Br₂CsIPb [#36]; PBEsol; transverse speed of sound in a polycrystal: 1.106 km/s; elastic Debye temperature: 108.0 K